Relaxed structures from a DFT study of these cases:
- methoxo(methyl)bis(methylcyclopentadienyl)hafnium adsorbed on amorphous InGaZnO4 with 6.9 OH per nm²
- the reaction O-H* + Hf(MeCp)2Me(OMe) → O-Hf(MeCp)2(OMe)* + CH4 (Hf(MeCp)2Me(OMe) = methoxo(methyl)bis(methylcyclopentadienyl)hafnium) on amorphous InGaZnO4 with 6.9 OH per nm²
- the reaction O-H* + Hf(MeCp)2Me(OMe) → O-Hf(MeCp)2Me* + MeOH (Hf(MeCp)2Me(OMe) = methoxo(methyl)bis(methylcyclopentadienyl)hafnium) on amorphous InGaZnO4 with 6.9 OH per nm²
- the reaction Hf(MeCp)2Me(OMe) → Hf(MeCp)2(OMe)* + Me* (with one of the surface's OH pulled off it and onto the Hf in the product's settled form, so that the unit has no bond to the surface; Hf(MeCp)2Me(OMe) = methoxo(methyl)bis(methylcyclopentadienyl)hafnium) on amorphous InGaZnO4 with 6.9 OH per nm²

They can include metastable forms and reference structures, such as a clean host or a free molecule. Learned potentials proposed many of the starting structures, and made any amorphous part.

A slab (C14Ga12H34HfIn12O56Zn12), relaxed in r2SCAN+rVV10 with the first 49 atoms held:
141
Lattice="10.829 0 0 0.3179 10.7511 0 0 0 35" pbc="T T F"
H 6.159 1.301 6.038
H 9.985 6.903 6
O 6.706 1.677 6.732
H 1.832 8.44 6.737
O 10.09 6.826 6.95
O 8.868 9.608 7.05
H 6.772 5.285 7.134
O 2.513 8.651 7.381
H 3.297 10.146 7.561
Zn 3.717 7.121 7.902
Zn 6.086 3.032 8.03
O 6.423 4.947 7.963
O 2.601 5.678 8.016
In 7.698 0.346 8.124
Zn 0.766 6.134 8.088
Ga 9.493 8.29 8.071
O 3.888 10.652 8.162
O 5.386 7.717 8.442
O 4.489 2.702 9.114
O 0.259 7.92 9.051
O 1.716 3.176 9.243
Zn 1.709 9.127 9.236
Ga 4.83 9.322 9.173
O 7.258 2.042 9.269
In 2.622 1.39 9.402
H 9.552 5.044 9.396
O 10.501 5.272 9.447
O 8.415 7.617 9.45
O 6.345 10.305 9.376
In 3.377 4.463 9.578
In 6.727 6.307 9.645
O 9.246 10.39 9.787
O 0.994 0.127 9.881
O 3.435 8.628 10.243
In 5.629 1.426 10.6
O 8.09 4.944 10.619
O 4.987 5.459 10.582
Ga 10.218 0.599 10.681
O 9.913 2.411 10.734
Zn 8.079 2.971 10.749
In 10.23 7.105 10.838
In 7.68 9.351 10.783
In 0.573 3.853 10.89
O 3.678 0.929 11.12
O 2.184 5.177 11.183
Zn 4.381 7.154 11.381
O 6.286 7.765 11.385
O 6.467 2.804 11.964
Zn 2.419 8.978 11.968
O 0.555 8.521 11.869
O 6.597 0.083 11.972
O 1.539 2.362 12.149
O 10.399 5.539 12.207
Zn 5.675 4.575 12.29
Ga 8.677 4.985 12.433
O 9.956 0.35 12.521
O 8.754 8.308 12.473
Ga 2.899 1.2 12.86
O 3.313 7.331 12.906
Ga 7.092 7.537 13.071
Ga 10.264 9.341 13.085
O 8.899 3.324 13.226
O 7.18 5.714 13.213
In 2.312 5.426 13.282
O 3.053 10.118 13.306
In 10.739 2.183 13.467
In 6.585 1.281 13.6
O 4.26 4.598 13.648
O 4.478 1.644 13.83
O 6.034 8.433 14.243
Zn 4.127 8.619 14.152
O 1.58 1.301 14.506
O 0.946 4.075 14.519
Ga 4.724 3.222 14.74
O 1.369 6.59 14.815
O 10.786 9.581 14.821
O 7.445 0.025 15.042
Ga 8.428 3.438 15.041
O 6.606 2.993 15.053
Zn 1.86 10.222 15.054
H 1.88 7.272 15.291
O 9.727 2.146 15.459
O 9.117 5.013 15.646
Ga 0.208 5.402 15.75
O 2.96 8.766 15.746
Ga 6.937 9.236 15.66
Zn 9.198 0.345 15.786
O 8.256 8.026 15.993
In 1.476 2.592 16.102
O 3.593 3.071 16.2
Zn 10.224 8.524 16.386
H 3.56 8.997 16.472
H 6.578 4.765 16.733
Ga 8.516 6.399 16.859
O 5.608 9.581 16.87
O 10.418 6.735 16.951
H 3.992 3.288 17.063
H 5.614 10.515 17.1
O 1.296 0.843 17.239
O 0.969 4.314 17.18
O 6.908 5.457 17.315
H 4.275 6.779 17.281
O 10.026 10.184 17.409
H 10.878 10.619 17.612
H 1.949 0.746 17.938
H 5.821 3.091 17.87
H 0.506 4.357 18.021
H 4.595 4.393 18.056
H 3.041 5.829 18.129
C 3.694 6.701 18.204
H 3.042 7.578 18.249
H 9.089 3.193 18.49
C 5.305 3.747 18.58
O 8.25 6.711 18.763
H 9.838 8.006 19.004
H 5.972 8.312 19.032
H 10.524 5.763 19.158
H 4.755 3.124 19.291
H 8.243 8.716 19.297
C 8.658 3.508 19.434
C 4.575 6.647 19.408
C 8.848 7.812 19.419
Hf 6.777 5.28 19.503
H 6.951 2.105 19.672
C 5.633 7.531 19.697
C 7.529 2.927 20.058
C 10.468 5.234 20.115
H 0.471 4.524 20.177
C 9.179 4.505 20.296
C 4.469 5.746 20.503
H 8.963 7.604 20.487
H 3.754 4.94 20.577
H 10.626 5.971 20.902
C 6.177 7.187 20.962
C 7.294 3.613 21.264
C 8.311 4.602 21.402
C 5.435 6.093 21.467
H 6.979 7.697 21.472
H 6.505 3.401 21.967
H 8.441 5.273 22.238
H 5.59 5.607 22.418

A slab (C14Ga12H34HfIn12O56Zn12), relaxed in r2SCAN+rVV10 with the first 49 atoms held:
141
Lattice="10.829 0 0 0.3179 10.7511 0 0 0 35" pbc="T T F"
H 6.159 1.301 6.038
H 9.985 6.903 6
O 6.706 1.677 6.732
H 1.832 8.44 6.737
O 10.09 6.826 6.95
O 8.868 9.608 7.05
H 6.772 5.285 7.134
O 2.513 8.651 7.381
H 3.297 10.146 7.561
Zn 3.717 7.121 7.902
Zn 6.086 3.032 8.03
O 6.423 4.947 7.963
O 2.601 5.678 8.016
In 7.698 0.346 8.124
Zn 0.766 6.134 8.088
Ga 9.493 8.29 8.071
O 3.888 10.652 8.162
O 5.386 7.717 8.442
O 4.489 2.702 9.114
O 0.259 7.92 9.051
O 1.716 3.176 9.243
Zn 1.709 9.127 9.236
Ga 4.83 9.322 9.173
O 7.258 2.042 9.269
In 2.622 1.39 9.402
H 9.552 5.044 9.396
O 10.501 5.272 9.447
O 8.415 7.617 9.45
O 6.345 10.305 9.376
In 3.377 4.463 9.578
In 6.727 6.307 9.645
O 9.246 10.39 9.787
O 0.994 0.127 9.881
O 3.435 8.628 10.243
In 5.629 1.426 10.6
O 8.09 4.944 10.619
O 4.987 5.459 10.582
Ga 10.218 0.599 10.681
O 9.913 2.411 10.734
Zn 8.079 2.971 10.749
In 10.23 7.105 10.838
In 7.68 9.351 10.783
In 0.573 3.853 10.89
O 3.678 0.929 11.12
O 2.184 5.177 11.183
Zn 4.381 7.154 11.381
O 6.286 7.765 11.385
O 6.467 2.804 11.964
Zn 2.419 8.978 11.968
O 0.569 8.502 11.876
O 6.581 0.074 11.968
O 1.537 2.358 12.118
O 10.403 5.541 12.215
Zn 5.676 4.578 12.284
Ga 8.678 4.987 12.431
O 8.771 8.322 12.426
O 9.964 0.343 12.523
Ga 2.888 1.192 12.86
O 3.293 7.321 12.903
Ga 7.128 7.55 13.1
Ga 10.282 9.333 13.073
O 8.911 3.304 13.18
O 7.182 5.717 13.214
In 2.292 5.438 13.282
O 3.036 10.111 13.329
In 10.756 2.181 13.447
In 6.518 1.252 13.592
O 4.245 4.602 13.63
O 4.441 1.65 13.87
O 5.987 8.483 14.202
Zn 4.087 8.612 14.15
O 1.625 1.344 14.464
O 0.967 4.068 14.535
Ga 4.712 3.253 14.743
O 10.819 9.614 14.815
O 1.33 6.58 14.859
O 6.584 2.94 15.002
Ga 8.389 3.346 14.973
O 7.401 0.03 15.055
Zn 1.893 10.301 15.182
H 1.863 7.266 15.313
O 8.379 7.874 15.329
O 9.715 2.1 15.422
O 9.109 4.901 15.566
Ga 7.048 9.15 15.56
Zn 9.218 0.295 15.678
Ga 0.202 5.342 15.775
O 2.922 8.709 15.75
In 1.524 2.581 16.1
O 3.59 3.262 16.239
Zn 10.259 8.424 16.227
Ga 8.465 6.392 16.446
H 3.384 8.788 16.592
O 10.273 6.686 16.934
O 1.434 0.687 17.038
H 5.676 0.927 17.13
H 4.062 3.039 17.056
O 0.849 4.224 17.22
O 6.232 9.006 17.172
O 9.883 10.042 17.304
H 6.53 3.463 17.415
H 0.633 0.445 17.523
O 7.118 6.092 17.586
H 6.599 6.91 17.652
H 6.668 9.578 17.826
C 5.493 1.563 17.987
H 9.72 2.005 17.96
H 0.262 4.154 17.98
H 9.171 10.105 17.965
C 5.972 2.895 18.141
H 8.382 4.252 18.628
H 3.414 10.684 18.822
C 9.457 2.312 18.966
C 4.764 1.209 19.148
H 4.92 9.813 19.073
H 8.307 8.404 19.248
O 7.82 10.414 19.222
C 8.759 3.5 19.307
C 5.534 3.369 19.4
C 4.348 10.683 19.395
H 10.729 10.402 19.515
Hf 7.224 1.563 19.807
H 5.737 4.351 19.8
C 7.999 9.199 19.935
C 4.809 2.328 20.022
H 0.829 0.65 20.248
C 9.754 1.602 20.165
C 10.6 0.379 20.305
H 7.06 8.896 20.409
H 4.1 10.573 20.451
C 8.571 3.502 20.704
H 8.762 9.298 20.713
H 4.353 2.366 20.999
C 9.186 2.337 21.227
H 8.05 4.257 21.273
H 10.755 10.649 21.271
H 5.765 0.293 21.852
C 6.661 0.923 21.88
H 7.47 0.324 22.314
H 9.224 2.058 22.269
H 6.46 1.739 22.582

A slab (C14Ga12H34HfIn12O56Zn12), relaxed in r2SCAN+rVV10 with the first 49 atoms held:
141
Lattice="10.829 0 0 0.3179 10.7511 0 0 0 35" pbc="T T F"
H 6.159 1.301 6.038
H 9.985 6.903 6
O 6.706 1.677 6.732
H 1.832 8.44 6.737
O 10.09 6.826 6.95
O 8.868 9.608 7.05
H 6.772 5.285 7.134
O 2.513 8.651 7.381
H 3.297 10.146 7.561
Zn 3.717 7.121 7.902
Zn 6.086 3.032 8.03
O 6.423 4.947 7.963
O 2.601 5.678 8.016
In 7.698 0.346 8.124
Zn 0.766 6.134 8.088
Ga 9.493 8.29 8.071
O 3.888 10.652 8.162
O 5.386 7.717 8.442
O 4.489 2.702 9.114
O 0.259 7.92 9.051
O 1.716 3.176 9.243
Zn 1.709 9.127 9.236
Ga 4.83 9.322 9.173
O 7.258 2.042 9.269
In 2.622 1.39 9.402
H 9.552 5.044 9.396
O 10.501 5.272 9.447
O 8.415 7.617 9.45
O 6.345 10.305 9.376
In 3.377 4.463 9.578
In 6.727 6.307 9.645
O 9.246 10.39 9.787
O 0.994 0.127 9.881
O 3.435 8.628 10.243
In 5.629 1.426 10.6
O 8.09 4.944 10.619
O 4.987 5.459 10.582
Ga 10.218 0.599 10.681
O 9.913 2.411 10.734
Zn 8.079 2.971 10.749
In 10.23 7.105 10.838
In 7.68 9.351 10.783
In 0.573 3.853 10.89
O 3.678 0.929 11.12
O 2.184 5.177 11.183
Zn 4.381 7.154 11.381
O 6.286 7.765 11.385
O 6.467 2.804 11.964
Zn 2.419 8.978 11.968
O 0.556 8.509 11.888
O 6.588 0.074 11.972
O 1.536 2.354 12.115
O 10.401 5.543 12.207
Zn 5.68 4.575 12.282
Ga 8.681 4.987 12.437
O 9.966 0.343 12.527
O 8.753 8.321 12.487
Ga 2.891 1.188 12.859
O 3.308 7.322 12.907
Ga 7.09 7.544 13.073
Ga 10.28 9.34 13.104
O 8.907 3.302 13.179
O 7.178 5.719 13.21
In 2.311 5.432 13.274
O 3.043 10.11 13.319
In 10.756 2.184 13.454
In 6.562 1.258 13.601
O 4.269 4.612 13.645
O 4.466 1.64 13.844
O 6.005 8.427 14.239
Zn 4.095 8.63 14.155
O 1.624 1.332 14.456
O 0.985 4.076 14.502
Ga 4.732 3.227 14.73
O 1.313 6.621 14.798
O 10.778 9.606 14.863
O 6.612 2.959 15.014
Ga 8.415 3.399 14.987
O 7.417 0.011 15.066
Zn 1.88 10.302 15.21
H 1.837 7.297 15.271
O 9.714 2.129 15.43
O 9.131 5.021 15.438
Zn 9.206 0.327 15.74
Ga 0.212 5.375 15.714
Ga 6.912 9.219 15.652
O 2.942 8.737 15.76
O 8.249 7.984 15.887
H 4.277 6.009 16.027
In 1.581 2.587 16.084
O 3.661 3.124 16.234
Zn 10.22 8.465 16.345
H 3.524 8.944 16.508
Ga 8.529 6.327 16.643
H 3.9 3.813 16.912
O 5.646 9.427 16.948
O 1.483 0.715 17.042
O 10.349 6.681 16.974
O 0.935 4.28 17.123
C 4.094 6.169 17.098
H 3.028 6.366 17.237
H 4.664 7.048 17.413
O 10.024 10.142 17.395
H 5.68 10.301 17.352
H 0.682 0.488 17.538
H 6.233 2.807 17.463
H 6.542 5.458 17.579
O 4.489 5.017 17.825
O 7.443 5.631 17.883
H 0.683 4.39 18.044
H 9.384 10.119 18.112
H 4.005 1.558 18.302
C 5.975 2.585 18.489
C 4.802 1.935 18.929
H 3.402 8.236 19.102
H 2.19 3.096 19.261
H 5.884 7.285 19.309
H 2.195 6.993 19.437
C 6.719 2.965 19.631
H 7.653 3.504 19.618
Hf 4.685 4.37 19.712
H 1.894 4.765 19.81
C 2.998 7.588 19.88
C 2.499 3.866 19.978
C 5.443 6.74 20.132
C 4.826 1.868 20.349
C 4.076 6.75 20.491
H 2.539 8.226 20.639
H 2.852 1.125 20.738
C 6.012 2.504 20.775
H 2.237 3.494 20.973
H 7.197 5.662 20.966
C 6.14 5.871 21.003
C 3.838 1.147 21.204
H 4.156 0.111 21.352
C 3.931 5.874 21.598
H 6.333 2.61 21.801
C 5.199 5.343 21.924
H 3.003 5.658 22.106
H 3.743 1.605 22.19
H 5.41 4.664 22.736

A slab (C14Ga12H34HfIn12O56Zn12), relaxed in r2SCAN+rVV10 with the first 49 atoms held:
141
Lattice="10.829 0 0 0.3179 10.7511 0 0 0 35" pbc="T T F"
H 6.159 1.301 6.038
H 9.985 6.903 6
O 6.706 1.677 6.732
H 1.832 8.44 6.737
O 10.09 6.826 6.95
O 8.868 9.608 7.05
H 6.772 5.285 7.134
O 2.513 8.651 7.381
H 3.297 10.146 7.561
Zn 3.717 7.121 7.902
Zn 6.086 3.032 8.03
O 6.423 4.947 7.963
O 2.601 5.678 8.016
In 7.698 0.346 8.124
Zn 0.766 6.134 8.088
Ga 9.493 8.29 8.071
O 3.888 10.652 8.162
O 5.386 7.717 8.442
O 4.489 2.702 9.114
O 0.259 7.92 9.051
O 1.716 3.176 9.243
Zn 1.709 9.127 9.236
Ga 4.83 9.322 9.173
O 7.258 2.042 9.269
In 2.622 1.39 9.402
H 9.552 5.044 9.396
O 10.501 5.272 9.447
O 8.415 7.617 9.45
O 6.345 10.305 9.376
In 3.377 4.463 9.578
In 6.727 6.307 9.645
O 9.246 10.39 9.787
O 0.994 0.127 9.881
O 3.435 8.628 10.243
In 5.629 1.426 10.6
O 8.09 4.944 10.619
O 4.987 5.459 10.582
Ga 10.218 0.599 10.681
O 9.913 2.411 10.734
Zn 8.079 2.971 10.749
In 10.23 7.105 10.838
In 7.68 9.351 10.783
In 0.573 3.853 10.89
O 3.678 0.929 11.12
O 2.184 5.177 11.183
Zn 4.381 7.154 11.381
O 6.286 7.765 11.385
O 6.467 2.804 11.964
Zn 2.419 8.978 11.968
O 0.564 8.509 11.887
O 6.543 0.064 11.975
O 10.391 5.573 12.195
O 1.538 2.311 12.254
Zn 5.731 4.589 12.253
Ga 8.694 4.973 12.437
O 8.751 8.339 12.42
O 10.006 0.383 12.535
Ga 2.932 1.219 12.826
O 3.25 7.342 12.899
Ga 10.234 9.377 13.026
Ga 7.128 7.545 13.105
O 8.898 3.31 13.196
O 7.203 5.719 13.222
In 2.333 5.4 13.288
O 3.007 10.163 13.31
O 4.292 4.613 13.548
In 6.481 1.24 13.61
In 10.81 2.248 13.665
O 4.386 1.661 13.932
O 5.968 8.441 14.215
Zn 4.085 8.575 14.162
O 0.829 4.186 14.268
Ga 4.693 3.305 14.733
O 10.786 9.581 14.775
O 1.531 1.323 14.876
Zn 1.832 10.186 14.925
O 6.522 2.921 15.01
Ga 8.319 3.321 14.977
O 7.66 10.701 15.015
O 8.374 7.818 15.332
O 9.559 2.026 15.419
O 2.061 6.062 15.378
Ga 7.028 9.087 15.601
Zn 9.114 0.251 15.706
O 9.112 4.767 15.705
H 2.271 6.97 15.663
O 2.905 8.758 15.735
Ga 0.343 5.182 15.761
H 3.193 4.502 16.097
O 3.568 3.603 16.188
Zn 10.274 8.39 16.168
Ga 8.573 6.335 16.428
H 3.36 8.978 16.556
H 4.916 1.109 16.713
In 1.899 2.226 16.654
O 10.435 6.63 16.746
O 0.875 4.004 17.161
O 6.345 9.093 17.265
O 9.807 9.944 17.301
H 6.45 8.195 17.623
O 7.281 6.423 17.68
C 4.593 1.244 17.754
H 0.161 3.797 17.773
O 3.188 1.089 17.86
H 9.061 9.819 17.898
H 10.746 0.716 17.986
H 1.676 8.713 18.043
O 0.761 1.169 18.12
H 4.92 2.236 18.085
H 7.167 5.633 18.212
H 4.338 9.344 18.203
H 5.106 0.482 18.342
C 2.248 8.912 18.937
C 3.628 9.238 19.012
H 3.186 3.478 19.22
Hf 1.989 0.52 19.762
H 10.58 3.266 19.778
H 0.823 4.682 19.807
H 10.379 10.438 19.831
C 2.908 2.895 20.088
H 6.032 9.983 20.104
C 1.752 8.859 20.257
C 0.496 3.808 20.372
C 3.982 9.407 20.366
C 10.629 0.343 20.499
H 10.13 1.318 20.49
H 4.764 1.728 20.521
H 0.741 8.623 20.542
C 1.656 2.937 20.728
C 3.737 1.959 20.76
C 5.369 9.609 20.884
C 2.804 9.195 21.133
H 5.78 8.654 21.227
H 10.814 4.156 21.271
H 10.839 10.685 21.509
H 5.406 10.295 21.731
C 1.712 2.019 21.812
C 2.996 1.447 21.852
H 2.733 9.243 22.21
H 0.904 1.821 22.499
H 3.35 0.74 22.585

A slab (C14Ga12H34HfIn12O56Zn12), relaxed in r2SCAN+rVV10 with the first 49 atoms held:
141
Lattice="10.829 0 0 0.3179 10.7511 0 0 0 35" pbc="T T F"
H 6.159 1.301 6.038
H 9.985 6.903 6
O 6.706 1.677 6.732
H 1.832 8.44 6.737
O 10.09 6.826 6.95
O 8.868 9.608 7.05
H 6.772 5.285 7.134
O 2.513 8.651 7.381
H 3.297 10.146 7.561
Zn 3.717 7.121 7.902
Zn 6.086 3.032 8.03
O 6.423 4.947 7.963
O 2.601 5.678 8.016
In 7.698 0.346 8.124
Zn 0.766 6.134 8.088
Ga 9.493 8.29 8.071
O 3.888 10.652 8.162
O 5.386 7.717 8.442
O 4.489 2.702 9.114
O 0.259 7.92 9.051
O 1.716 3.176 9.243
Zn 1.709 9.127 9.236
Ga 4.83 9.322 9.173
O 7.258 2.042 9.269
In 2.622 1.39 9.402
H 9.552 5.044 9.396
O 10.501 5.272 9.447
O 8.415 7.617 9.45
O 6.345 10.305 9.376
In 3.377 4.463 9.578
In 6.727 6.307 9.645
O 9.246 10.39 9.787
O 0.994 0.127 9.881
O 3.435 8.628 10.243
In 5.629 1.426 10.6
O 8.09 4.944 10.619
O 4.987 5.459 10.582
Ga 10.218 0.599 10.681
O 9.913 2.411 10.734
Zn 8.079 2.971 10.749
In 10.23 7.105 10.838
In 7.68 9.351 10.783
In 0.573 3.853 10.89
O 3.678 0.929 11.12
O 2.184 5.177 11.183
Zn 4.381 7.154 11.381
O 6.286 7.765 11.385
O 6.467 2.804 11.964
Zn 2.419 8.978 11.968
O 0.558 8.507 11.891
O 6.583 0.073 11.974
O 1.543 2.359 12.116
O 10.401 5.539 12.207
Zn 5.674 4.572 12.288
Ga 8.684 4.974 12.439
O 9.969 0.343 12.528
O 8.759 8.314 12.487
Ga 2.9 1.194 12.867
O 3.302 7.317 12.901
Ga 7.098 7.525 13.056
Ga 10.282 9.343 13.104
O 8.901 3.294 13.195
O 7.18 5.706 13.204
In 2.316 5.418 13.28
O 3.061 10.109 13.313
In 10.757 2.191 13.451
In 6.57 1.274 13.595
O 4.272 4.606 13.662
O 4.465 1.649 13.882
Zn 4.115 8.617 14.132
O 6.028 8.403 14.228
O 1.625 1.325 14.452
O 0.967 4.062 14.502
Ga 4.751 3.241 14.764
O 1.374 6.567 14.856
O 10.788 9.592 14.864
O 7.461 0.009 15.027
O 6.619 2.945 15.023
Ga 8.417 3.406 15.013
Zn 1.899 10.284 15.196
H 1.886 7.264 15.306
O 9.734 2.138 15.441
O 9.125 5.039 15.441
Ga 6.916 9.242 15.619
Zn 9.234 0.332 15.737
Ga 0.207 5.352 15.741
O 2.991 8.738 15.758
O 8.227 8.037 16.028
In 1.536 2.565 16.089
O 3.642 3.168 16.274
Zn 10.213 8.475 16.358
H 3.651 8.999 16.425
Ga 8.521 6.324 16.667
O 5.552 9.604 16.785
H 3.731 3.929 16.871
O 1.494 0.675 17.021
O 10.355 6.691 16.972
H 5.495 10.55 16.952
O 0.735 4.16 17.175
H 4.821 5.977 17.3
O 10.048 10.16 17.41
H 0.709 0.448 17.541
H 2.553 7.402 17.553
O 7.29 5.513 17.662
H 1.15 4.581 17.941
C 4.026 5.794 18.014
H 9.383 10.133 18.103
C 2.847 6.567 18.171
H 6.876 6.047 18.363
H 5.94 3.894 18.56
H 3.596 9.714 18.574
H 4.662 2.736 18.979
C 4.042 4.779 19.012
H 6.553 9.52 19.064
C 5.081 3.72 19.208
C 2.122 6.031 19.262
H 1.173 6.395 19.628
C 3.691 9.416 19.608
H 5.776 0.355 19.669
C 2.862 4.941 19.782
O 6.165 6.817 19.872
H 8.084 7.577 19.904
C 6.19 10.052 19.945
H 1.613 8.815 20.132
H 5.431 3.695 20.242
Hf 4.234 7.052 20.189
C 2.636 8.965 20.443
C 4.869 9.519 20.396
H 2.581 4.328 20.626
C 7.366 7.064 20.557
H 6.932 9.985 20.74
H 7.814 6.115 20.87
H 7.21 7.681 21.45
C 3.166 8.722 21.724
C 4.546 9.061 21.689
H 4.693 4.95 22.025
C 4.283 5.956 22.156
H 5.234 8.988 22.519
H 2.63 8.346 22.581
H 3.314 5.845 22.652
H 4.937 6.487 22.856

A slab (C14Ga12H34HfIn12O56Zn12), relaxed in r2SCAN+rVV10 with the first 49 atoms held:
141
Lattice="10.829 0 0 0.3179 10.7511 0 0 0 35" pbc="T T F"
H 6.159 1.301 6.038
H 9.985 6.903 6
O 6.706 1.677 6.732
H 1.832 8.44 6.737
O 10.09 6.826 6.95
O 8.868 9.608 7.05
H 6.772 5.285 7.134
O 2.513 8.651 7.381
H 3.297 10.146 7.561
Zn 3.717 7.121 7.902
Zn 6.086 3.032 8.03
O 6.423 4.947 7.963
O 2.601 5.678 8.016
In 7.698 0.346 8.124
Zn 0.766 6.134 8.088
Ga 9.493 8.29 8.071
O 3.888 10.652 8.162
O 5.386 7.717 8.442
O 4.489 2.702 9.114
O 0.259 7.92 9.051
O 1.716 3.176 9.243
Zn 1.709 9.127 9.236
Ga 4.83 9.322 9.173
O 7.258 2.042 9.269
In 2.622 1.39 9.402
H 9.552 5.044 9.396
O 10.501 5.272 9.447
O 8.415 7.617 9.45
O 6.345 10.305 9.376
In 3.377 4.463 9.578
In 6.727 6.307 9.645
O 9.246 10.39 9.787
O 0.994 0.127 9.881
O 3.435 8.628 10.243
In 5.629 1.426 10.6
O 8.09 4.944 10.619
O 4.987 5.459 10.582
Ga 10.218 0.599 10.681
O 9.913 2.411 10.734
Zn 8.079 2.971 10.749
In 10.23 7.105 10.838
In 7.68 9.351 10.783
In 0.573 3.853 10.89
O 3.678 0.929 11.12
O 2.184 5.177 11.183
Zn 4.381 7.154 11.381
O 6.286 7.765 11.385
O 6.467 2.804 11.964
Zn 2.419 8.978 11.968
O 0.561 8.512 11.878
O 6.583 0.071 11.974
O 1.536 2.361 12.121
O 10.399 5.544 12.21
Zn 5.667 4.568 12.298
Ga 8.677 4.986 12.432
O 9.963 0.353 12.524
O 8.76 8.324 12.459
Ga 2.897 1.194 12.86
O 3.306 7.315 12.909
Ga 7.109 7.541 13.08
Ga 10.277 9.347 13.081
O 8.923 3.327 13.213
O 7.179 5.716 13.216
In 2.3 5.421 13.274
O 3.05 10.109 13.32
In 10.761 2.192 13.47
In 6.549 1.257 13.598
O 4.245 4.58 13.655
O 4.457 1.635 13.865
Zn 4.107 8.623 14.143
O 6.009 8.445 14.231
O 1.645 1.344 14.458
O 0.969 4.055 14.531
Ga 4.725 3.219 14.767
O 1.3 6.589 14.796
O 10.807 9.631 14.824
O 6.606 2.95 14.974
Ga 8.406 3.372 15.015
O 7.41 0.024 15.08
H 1.824 7.291 15.233
Zn 1.888 10.306 15.176
O 9.712 2.099 15.43
O 9.103 4.936 15.639
O 8.387 7.916 15.572
Ga 7.033 9.161 15.599
Zn 9.212 0.307 15.741
O 2.899 8.699 15.713
Ga 0.217 5.336 15.761
In 1.608 2.557 16.11
H 5.221 5.666 16.206
H 3.463 5.94 16.213
Zn 10.319 8.431 16.246
O 3.698 3.068 16.311
Ga 8.565 6.404 16.637
H 3.338 8.784 16.566
C 4.369 5.969 16.829
O 1.471 0.661 17.027
H 3.876 3.754 17.01
O 10.401 6.694 16.969
O 0.928 4.224 17.147
H 4.547 7 17.14
O 6.055 9.118 17.141
H 6.04 2.374 17.443
O 10.005 10.061 17.361
H 0.668 0.439 17.521
H 5.965 9.987 17.545
H 6.717 4.001 17.624
O 4.229 5.102 17.929
O 7.337 6.258 17.936
H 6.838 7.086 17.951
H 2.207 7.199 18.046
C 6.604 3.028 18.106
H 0.882 4.403 18.092
H 9.364 9.984 18.073
H 7.607 2.603 18.229
H 2.225 8.829 18.724
H 5.117 7.925 18.876
C 2.161 7.766 18.979
H 4.124 1.898 19.206
C 5.933 3.164 19.429
H 1.173 7.589 19.404
H 1.949 3.361 19.552
H 1.392 5.058 19.726
C 4.638 7.506 19.75
C 4.739 2.532 19.831
Hf 4.226 5.022 19.912
C 3.241 7.379 19.94
C 2.085 4.297 20.108
C 6.386 3.947 20.522
H 7.276 4.559 20.518
C 5.301 7.023 20.902
H 6.37 6.995 21.048
H 1.767 4.092 21.135
C 4.485 2.865 21.19
C 3.048 6.824 21.229
C 5.515 3.719 21.622
H 2.09 6.599 21.67
H 3.649 2.521 21.779
C 4.31 6.607 21.826
H 5.619 4.142 22.609
H 4.481 6.211 22.814

A slab (Ga12H14In12O55Zn12), relaxed in r2SCAN+rVV10 with the first 49 atoms held:
105
Lattice="10.829 0 0 0.3179 10.7511 0 0 0 35" pbc="T T F"
H 6.159 1.301 6.038
H 9.985 6.903 6
O 6.706 1.677 6.732
H 1.832 8.44 6.737
O 10.09 6.826 6.95
O 8.868 9.608 7.05
H 6.772 5.285 7.134
O 2.513 8.651 7.381
H 3.297 10.146 7.561
Zn 3.717 7.121 7.902
Zn 6.086 3.032 8.03
O 6.423 4.947 7.963
O 2.601 5.678 8.016
In 7.698 0.346 8.124
Zn 0.766 6.134 8.088
Ga 9.493 8.29 8.071
O 3.888 10.652 8.162
O 5.386 7.717 8.442
O 4.489 2.702 9.114
O 0.259 7.92 9.051
O 1.716 3.176 9.243
Zn 1.709 9.127 9.236
Ga 4.83 9.322 9.173
O 7.258 2.042 9.269
In 2.622 1.39 9.402
H 9.552 5.044 9.396
O 10.501 5.272 9.447
O 8.415 7.617 9.45
O 6.345 10.305 9.376
In 3.377 4.463 9.578
In 6.727 6.307 9.645
O 9.246 10.39 9.787
O 0.994 0.127 9.881
O 3.435 8.628 10.243
In 5.629 1.426 10.6
O 8.09 4.944 10.619
O 4.987 5.459 10.582
Ga 10.218 0.599 10.681
O 9.913 2.411 10.734
Zn 8.079 2.971 10.749
In 10.23 7.105 10.838
In 7.68 9.351 10.783
In 0.573 3.853 10.89
O 3.678 0.929 11.12
O 2.184 5.177 11.183
Zn 4.381 7.154 11.381
O 6.286 7.765 11.385
O 6.467 2.804 11.964
Zn 2.419 8.978 11.968
O 0.558 8.512 11.876
O 6.576 0.074 11.972
O 1.54 2.361 12.146
O 10.407 5.54 12.208
Zn 5.683 4.577 12.285
Ga 8.686 4.986 12.433
O 9.965 0.338 12.522
O 8.757 8.31 12.469
Ga 2.897 1.2 12.865
O 3.305 7.331 12.902
Ga 7.095 7.54 13.068
Ga 10.273 9.331 13.099
O 8.908 3.305 13.182
O 7.187 5.717 13.211
In 2.315 5.436 13.277
O 3.052 10.118 13.312
In 10.741 2.168 13.458
In 6.547 1.261 13.604
O 4.273 4.623 13.652
O 4.445 1.67 13.883
O 6.018 8.441 14.217
Zn 4.111 8.616 14.158
O 1.591 1.304 14.501
O 0.978 4.076 14.521
Ga 4.753 3.262 14.756
O 1.365 6.598 14.831
O 10.797 9.569 14.839
O 7.454 0.015 15.024
O 6.614 2.956 15.014
Ga 8.414 3.399 14.99
Zn 1.87 10.233 15.097
H 1.875 7.287 15.302
O 9.726 2.136 15.434
O 9.13 5.002 15.495
Ga 6.919 9.243 15.63
Ga 0.217 5.395 15.735
Zn 9.208 0.331 15.766
O 2.946 8.737 15.756
O 8.268 8.032 15.882
In 1.534 2.604 16.084
O 3.656 3.229 16.281
Zn 10.22 8.511 16.421
H 3.557 8.947 16.48
Ga 8.502 6.37 16.626
H 3.684 4.046 16.793
O 5.556 9.538 16.796
O 10.334 6.694 16.962
O 1.347 0.826 17.178
O 1.002 4.333 17.164
O 10 10.171 17.409
H 5.743 10.259 17.402
H 10.847 10.592 17.64
O 7.181 5.819 17.699
H 1.991 0.702 17.882
H 0.573 4.406 18.021
H 7.32 4.926 18.025
